DFT results

An ordered monolayer of the sulfonic acid C12H26O3S (R-SO3H → RSO3* + H*, R = dodecyl, H* on a surface anion) on adsorbate-free rutile-type GeO2(110) (4.2 molecules per square nanometre, with 3 in the computational cell) was studied in optB88-vdW on rev-vdW-DF2 geometries (remark: not checked against measurements; sensitive to the slab's thickness; not every molecule is bonded to the surface), where its ΔE_rxn per molecule (vs uncoated surface + gas, negative if favourable) equals -3.18 eV.
Within r2SCAN+rVV10 on rev-vdW-DF2 geometries, an ordered monolayer of the amine C10H6F17N (R-NH2 → RNH2*, R = 1H,1H,2H,2H-perfluorodecyl) on Al2O3(1-102) (α phase, clean surface) (2.05 molecules per square nanometre, with 1 in the computational cell) (remark: not checked against measurements) is found to have a ΔE_rxn per molecule (vs uncoated surface + gas, negative if favourable) of -2.84 eV.
An ordered monolayer of the thiol C11H22S (R-SH → RS* + ½ H2, R = undec-10-enyl) on unmodified RuAl (110) surface (5.32 molecules per square nanometre, with 2 in the computational cell) was studied in optB88-vdW on rev-vdW-DF2 geometries (remark: not checked against measurements; r2SCAN+rVV10's magnetism here may be an artefact), where its ΔE_rxn per molecule (vs uncoated surface + gas, negative if favourable) equals -3.10 eV.
Within BEEF-vdW on rev-vdW-DF2 geometries, an ordered monolayer of the carboxylic acid C7H6O2 (R-COOH → RCOO* + ½ H2, R = phenyl) on clean Cu(110) (3.19 molecules per square nanometre, with 2 in the computational cell) (remark: not checked against measurements; a thicker slab binds a little more weakly) is found to have a ΔE_rxn per molecule (vs uncoated surface + gas, negative if favourable) of -0.78 eV.
Within rev-vdW-DF2, an ordered monolayer of the carboxylic acid C13H10O2 (R-COOH → RCOO* + H*, R = biphenyl-4-yl, H* on a surface anion) on unmodified GaN (10-10) surface (2.43 molecules per square nanometre, with 2 in the computational cell) (remark: not checked against measurements) is found to have a ΔE_rxn per molecule (vs uncoated surface + gas, negative if favourable) of -3.97 eV and an area-normalised energy of reaction between the uncoated substrate and the vapour (negative when exothermic) of -9.7 eV/nm².
Within optB88-vdW on rev-vdW-DF2 geometries, an ordered monolayer of the phosphonic acid C12H11O3P (R-PO(OH)2 → RPO3H* + ½ H2, R = biphenyl-4-yl) on clean Co(0001) (4.76 molecules per square nanometre, with 2 in the computational cell) (remark: not checked against measurements) is found to have a ΔE_rxn per molecule (vs uncoated surface + gas, negative if favourable) of -2.58 eV.
Within r2SCAN+rVV10 on rev-vdW-DF2 geometries, an ordered monolayer of the carboxylic acid C12H25NO2 (R-COOH → RCOO* + ½ H2, R = 11-aminoundecyl) on clean Au(111) (3.92 molecules per square nanometre, with 2 in the computational cell) (remark: not checked against measurements; without the herringbone reconstruction) is found to have a ΔE_rxn per molecule (vs uncoated surface + gas, negative if favourable) of -0.83 eV and a bare-substrate work function of 5.30 eV.
Within rev-vdW-DF2, an ordered monolayer of the carboxylic acid C12H22O2 (R-COOH → RCOO* + H*, R = undec-10-enyl, H* on a surface anion) on pristine (101) face of TiO2 in the anatase structure (5.17 molecules per square nanometre, with 2 in the computational cell) (remark: not checked against measurements) is found to have a ΔE_rxn per molecule (vs uncoated surface + gas, negative if favourable) of -1.95 eV and an area-normalised energy of reaction between the uncoated substrate and the vapour (negative when exothermic) of -10.1 eV/nm².
Within optB88-vdW on rev-vdW-DF2 geometries, an ordered monolayer of the phosphonic acid C10H6F17O3P (R-PO(OH)2 → RPO3* + H2, R = 1H,1H,2H,2H-perfluorodecyl) on unmodified NiAl (110) surface (3.46 molecules per square nanometre, with 2 in the computational cell) (remark: not checked against measurements) is found to have a ΔE_rxn per molecule (vs uncoated surface + gas, negative if favourable) of -3.57 eV.
An ordered monolayer of the amine C8H19N (R-NH2 → RNH2*, R = octyl) on pristine (10-10) surface of wurtzite ZnO (3.98 molecules per square nanometre, with 2 in the computational cell) was studied in r2SCAN+rVV10 on rev-vdW-DF2 geometries (remark: not checked against measurements), where its ΔE_rxn per molecule (vs uncoated surface + gas, negative if favourable) equals -2.07 eV.
An ordered monolayer of the thiol C4H10S (R-SH → RS* + ½ H2, R = butyl) on bare Pd(111) (3.81 molecules per nm², 1 per cell) was studied in BEEF-vdW on rev-vdW-DF2 geometries (remark: not checked against measurements; r2SCAN+rVV10's magnetism here may be an artefact), where its ΔE_rxn per molecule (vs uncoated surface + gas, negative if favourable) equals -1.32 eV and its bare-substrate work function equals 5.48 eV.
An ordered monolayer of the phosphonic acid C6H2F5O3P (R-PO(OH)2 → RPO3H* + H*, R = pentafluorophenyl, H* on a surface anion) on bare monoclinic ZrO2(-111) (2.25 molecules per nm², 1 per cell) was studied in rev-vdW-DF2 (remark: not checked against measurements; protons moved, so the layer isn't quite the equation's product), where its ΔE_rxn per molecule (vs uncoated surface + gas, negative if favourable) equals -3.70 eV and its area-normalised energy of reaction between the uncoated substrate and the vapour (negative when exothermic) equals -8.3 eV/nm².
Within optB88-vdW on rev-vdW-DF2 geometries, an ordered monolayer of C6H6O (R-OH → RO* + H*, R = phenyl, H* on a surface anion) on bare tetragonal SrTiO3(001), TiO2-ended (2.2 molecules per square nanometre, with 2 in the computational cell) (remark: not checked against measurements) is found to have a ΔE_rxn per molecule (vs uncoated surface + gas, negative if favourable) of -2.06 eV.
Within rev-vdW-DF2, an ordered monolayer of the aminosilane C22H49NSi (O-H* + R-SiMe2(NMe2) → O-SiMe2R* + HNMe2, R = octadecyl) on hydroxylated rutile SnO2(110), with 4.7 terminal OH and 4.7 bridging OH per nm² (3.11 molecules per nm², 2 per cell) (remark: not checked against measurements; sensitive to the slab's thickness) is found to have a ΔE_rxn per molecule (vs uncoated surface + gas, negative if favourable) of -1.62 eV and an area-normalised energy of reaction between the uncoated substrate and the vapour (negative when exothermic) of -5.0 eV/nm².
An ordered monolayer of the carboxylic acid C19H38O2 (R-COOH → RCOO* + ½ H2, R = octadecyl) on clean Ru(0001) (5.29 molecules per square nanometre, with 1 in the computational cell) was studied in BEEF-vdW on rev-vdW-DF2 geometries (remark: not checked against measurements), where its ΔE_rxn per molecule (vs uncoated surface + gas, negative if favourable) equals -2.25 eV and its bare-substrate work function equals 5.23 eV.
Within BEEF-vdW on rev-vdW-DF2 geometries, an ordered monolayer of the phosphonic acid C2H7O3P (R-PO(OH)2 → RPO3H* + ½ H2, R = ethyl) on clean Rh(111) (4.6 molecules per square nanometre, with 2 in the computational cell) (remark: not checked against measurements) is found to have a ΔE_rxn per molecule (vs uncoated surface + gas, negative if favourable) of -0.90 eV and a bare-substrate work function of 5.36 eV.
Within rev-vdW-DF2, an ordered monolayer of the carboxylic acid C9H18O2 (R-COOH → RCOO* + ½ H2, R = octyl) on clean Pt(111) (4.28 molecules per square nanometre, with 2 in the computational cell) (remark: not checked against measurements) is found to have a ΔE_rxn per molecule (vs uncoated surface + gas, negative if favourable) of -0.84 eV, an area-normalised energy of reaction between the uncoated substrate and the vapour (negative when exothermic) of -3.6 eV/nm² and a bare-substrate work function of 5.99 eV.
Within BEEF-vdW on rev-vdW-DF2 geometries, an ordered monolayer of the carboxylic acid C12H24O3 (R-COOH → RCOO* + H*, R = 11-hydroxyundecyl, H* on a surface anion) on bare AlN(10-10) (2.59 molecules per nm², 2 per cell) (remark: not checked against measurements) is found to have a ΔE_rxn per molecule (vs uncoated surface + gas, negative if favourable) of -5.04 eV.
An ordered monolayer of C6H6O (R-OH → RO* + ½ H2, R = phenyl) on bare Ag(111) (3.97 molecules per nm², 2 per cell) was studied in r2SCAN+rVV10 on rev-vdW-DF2 geometries (remark: not checked against measurements), where its ΔE_rxn per molecule (vs uncoated surface + gas, negative if favourable) equals -0.38 eV and its bare-substrate work function equals 4.55 eV.
An ordered monolayer of the carboxylic acid C12H25NO2 (R-COOH → RCOO* + H*, R = 11-aminoundecyl, H* on a surface anion) on bare monoclinic HfO2(001) (2.53 molecules per nm², 2 per cell) was studied in rev-vdW-DF2 (remark: not checked against measurements; the surface may rebuild to a lower form; includes a rearrangement of the surface), where its ΔE_rxn per molecule (vs uncoated surface + gas, negative if favourable) equals -3.42 eV and its area-normalised energy of reaction between the uncoated substrate and the vapour (negative when exothermic) equals -8.6 eV/nm².
Within r2SCAN+rVV10 on rev-vdW-DF2 geometries, an ordered monolayer of the phosphonic acid C18H39O3P (R-PO(OH)2 → RPO3* + H2, R = octadecyl) on clean Ni(111) (4.81 molecules per square nanometre, with 1 in the computational cell) (remark: not checked against measurements) is found to have a ΔE_rxn per molecule (vs uncoated surface + gas, negative if favourable) of -2.81 eV and a bare-substrate work function of 5.00 eV.
An ordered monolayer of the carboxylic acid C13H26O2 (R-COOH → RCOO* + H*, R = dodecyl, H* on a surface anion) on clean β-Ga2O3 (010) surface (2.91 molecules per square nanometre, with 2 in the computational cell) was studied in optB88-vdW on rev-vdW-DF2 geometries (remark: not checked against measurements; the uncoated surface has a lower, rebuilt form), where its ΔE_rxn per molecule (vs uncoated surface + gas, negative if favourable) equals -3.91 eV.
Within rev-vdW-DF2, an ordered monolayer of the amine C4H11N (R-NH2 → RNH2*, R = butyl) on clean Al(111) (4.84 molecules per square nanometre, with 1 in the computational cell) (remark: not checked against measurements; a thicker slab binds a little more weakly) is found to have a ΔE_rxn per molecule (vs uncoated surface + gas, negative if favourable) of -0.90 eV and an area-normalised energy of reaction between the uncoated substrate and the vapour (negative when exothermic) of -4.4 eV/nm².
Within BEEF-vdW on rev-vdW-DF2 geometries, an ordered monolayer of the alcohol C4H10O (R-OH → RO* + H*, R = butyl, H* on a surface anion) on bare hex-La2O3(0001) (3.74 molecules per square nanometre, with 2 in the computational cell) (remark: not checked against measurements; includes a rearrangement of the surface) is found to have a ΔE_rxn per molecule (vs uncoated surface + gas, negative if favourable) of -1.07 eV.
Within r2SCAN+rVV10 on rev-vdW-DF2 geometries, an ordered monolayer of the amine C18H39N (R-NH2 → RNH2*, R = octadecyl) on unmodified RuO2 (110) surface (5.1 molecules per square nanometre, with 2 in the computational cell) (remark: not checked against measurements; r2SCAN+rVV10's magnetism here may be an artefact; without spin, though the layer may be magnetic) is found to have a ΔE_rxn per molecule (vs uncoated surface + gas, negative if favourable) of -2.84 eV.
An ordered monolayer of the phosphonic acid C12H24F3O3P (R-PO(OH)2 → RPO3H* + ½ H2, R = 12,12,12-trifluorododecyl) on bare Ta(110) (4.35 molecules per nm², 1 per cell) was studied in BEEF-vdW on rev-vdW-DF2 geometries (remark: not checked against measurements), where its ΔE_rxn per molecule (vs uncoated surface + gas, negative if favourable) equals -3.57 eV and its bare-substrate work function equals 5.01 eV.
An ordered monolayer of the thiol C10H5F17S (R-SH → RS* + ½ H2, R = 1H,1H,2H,2H-perfluorodecyl) on clean Ti(0001) (2.25 molecules per square nanometre, with 1 in the computational cell) was studied in rev-vdW-DF2 (remark: not checked against measurements; r2SCAN+rVV10's magnetism here may be an artefact; without spin, though the layer may be magnetic), where its ΔE_rxn per molecule (vs uncoated surface + gas, negative if favourable) equals -3.64 eV and its area-normalised energy of reaction between the uncoated substrate and the vapour (negative when exothermic) equals -8.2 eV/nm².